According to r²SCAN molecular dynamics, a recoiling W atom in WS2 (2H polytype, bonded to 6 S, 150-atom cell at 0 K, at r2SCAN+rVV10's lattice, kicked about 3° off [0001], 48° from pointing at a bonded neighbour, on a line that passes 0.2 Å from the S atom 4.7 Å ahead, one trajectory after a recoil of 15.7 eV) has a PKA displacement magnitude Δr(t = 10.93 fs) of 0.43 angstrom, a PKA displacement magnitude Δr(t = 13.96 fs) of 0.54 angstrom, a PKA displacement magnitude Δr(t = 20.58 fs) of 0.76 angstrom, a PKA displacement magnitude Δr(t = 28.28 fs) of 0.97 angstrom, a PKA displacement magnitude Δr(t = 45.9 fs) of 1.36 angstrom and a PKA displacement magnitude Δr(t = 61.82 fs) of 1.64 angstrom.
At the r²SCAN molecular dynamics level, the N recoil in GaN (gallium(III) nitride) (space group No. 186) (WZ, 4 bonds to Ga, 192-atom cell, 0 K, knock-on ≈3° off [101̄0], 59° from head-on with a bonded atom, impact parameter b = 0.5 Å to Ga 3.7 Å ahead, E_PKA = 20.6 eV, single run) shows a PKA displacement magnitude Δr(t = 26.18 fs) of 2.79 angstrom, a PKA displacement magnitude Δr(t = 38.98 fs) of 2.98 angstrom, a PKA displacement magnitude Δr(t = 59.05 fs) of 3.43 angstrom, a PKA displacement magnitude Δr(t = 87.85 fs) of 4.56 angstrom, a PKA displacement magnitude Δr(t = 130.68 fs) of 4.73 angstrom and a PKA displacement magnitude Δr(t = 195.51 fs) of 4.73 angstrom.
According to r²SCAN molecular dynamics, the Si recoil in Si₂N₂O (disilicon dinitride oxide) (sinoite structure, axes c < b < a, bonded to 3 N and 1 O, 200-atom cell at 0 K, recoil about 3° off [100] and 59° from pointing at a bonded neighbour, passing 1.5 Å from the N atom 0.9 Å ahead, single trajectory at 51.4 eV) has a PKA displacement magnitude Δr(t = 3.6 fs) of 0.66 angstrom, a PKA displacement magnitude Δr(t = 4.82 fs) of 0.88 angstrom, a PKA displacement magnitude Δr(t = 7.33 fs) of 1.32 angstrom, a PKA displacement magnitude Δr(t = 11.23 fs) of 1.98 angstrom, a PKA displacement magnitude Δr(t = 16.76 fs) of 2.85 angstrom and a PKA displacement magnitude Δr(t = 24.16 fs) of 3.94 angstrom.
At the r²SCAN molecular dynamics level, the Ga recoil in GaP (gallium(III) phosphide) (space group No. 216) (primary knock-on atom with 4 bonds to P, initial kinetic energy 13.1 eV, directed along [0.27 -0.77 1], 48° from head-on with a bonded neighbor, aimed 0.9 Å wide of the Ga atom 3.8 Å ahead, one 144-atom simulation at 0 K) shows a PKA displacement magnitude Δr(t = 60.68 fs) of 2.68 angstrom, a PKA displacement magnitude Δr(t = 90.62 fs) of 3.18 angstrom, a PKA displacement magnitude Δr(t = 132.36 fs) of 3.59 angstrom, a PKA displacement magnitude Δr(t = 194.98 fs) of 3.84 angstrom, a PKA displacement magnitude Δr(t = 294.11 fs) of 3.87 angstrom and a PKA displacement magnitude Δr(t = 434.98 fs) of 4.67 angstrom.
According to r²SCAN molecular dynamics, the As recoil in InGaAs₂ (CuAu-ordered zinc blende structure, bonded to 2 Ga and 2 In, 144-atom cell at 0 K, kicked along [1 -0.15 -0.7], 42° from pointing at a bonded neighbour, on a line that passes 1.1 Å from the As atom 4.2 Å ahead, one trajectory after a recoil of 15.7 eV) has a PKA displacement magnitude Δr(t = 61.71 fs) of 2.97 angstrom, a PKA displacement magnitude Δr(t = 89.68 fs) of 3.59 angstrom, a PKA displacement magnitude Δr(t = 133.34 fs) of 4.20 angstrom, a PKA displacement magnitude Δr(t = 200.84 fs) of 4.72 angstrom, a PKA displacement magnitude Δr(t = 304.04 fs) of 5.10 angstrom and a PKA displacement magnitude Δr(t = 451.29 fs) of 4.97 angstrom.
According to r²SCAN molecular dynamics, the Al recoil in AlAs (aluminum arsenide) (space group No. 216) (primary knock-on atom with 4 bonds to As, initial kinetic energy 17.2 eV, directed along [1 1 0.17], 28° from head-on with a bonded neighbor, aimed 0.5 Å wide of the Al atom 4.0 Å ahead, one 144-atom simulation at 0 K) has a PKA displacement magnitude Δr(t = 4.09 fs) of 0.45 angstrom, a PKA displacement magnitude Δr(t = 5.14 fs) of 0.56 angstrom, a PKA displacement magnitude Δr(t = 7.34 fs) of 0.78 angstrom, a PKA displacement magnitude Δr(t = 11.14 fs) of 1.10 angstrom, a PKA displacement magnitude Δr(t = 17.21 fs) of 1.47 angstrom and a PKA displacement magnitude Δr(t = 24.36 fs) of 1.87 angstrom.
According to r²SCAN molecular dynamics, the B recoil in BN (boron nitride) (space group No. 216) (184-atom simulation box at 0 K, one trajectory at recoil energy 97.2 eV, 4 bonded N neighbours, knock-on along [-1 0.15 0.55] at 46° to the direction towards one of them, N atom 2.9 Å forward along the recoil axis and 0.7 Å off it) has a PKA displacement magnitude Δr(t = 2.17 fs) of 0.89 angstrom, a PKA displacement magnitude Δr(t = 3.01 fs) of 1.21 angstrom, a PKA displacement magnitude Δr(t = 4.45 fs) of 1.76 angstrom, a PKA displacement magnitude Δr(t = 7.01 fs) of 2.50 angstrom, a PKA displacement magnitude Δr(t = 10.07 fs) of 2.82 angstrom and a PKA displacement magnitude Δr(t = 15.35 fs) of 3.29 angstrom.
According to r²SCAN molecular dynamics, the Sb recoil in AlSb (aluminum antimonide) (space group No. 216) (144-atom simulation box at 0 K, one trajectory at recoil energy 14.3 eV, 4 bonded Al neighbours, knock-on along [0.32 -0.48 1] at 26° to the direction towards one of them, Al atom 2.4 Å forward along the recoil axis and 1.2 Å off it) has a PKA displacement magnitude Δr(t = 7.58 fs) of 0.36 angstrom, a PKA displacement magnitude Δr(t = 10 fs) of 0.47 angstrom, a PKA displacement magnitude Δr(t = 15.01 fs) of 0.69 angstrom, a PKA displacement magnitude Δr(t = 23.33 fs) of 1.02 angstrom, a PKA displacement magnitude Δr(t = 35.27 fs) of 1.41 angstrom and a PKA displacement magnitude Δr(t = 50.4 fs) of 1.83 angstrom.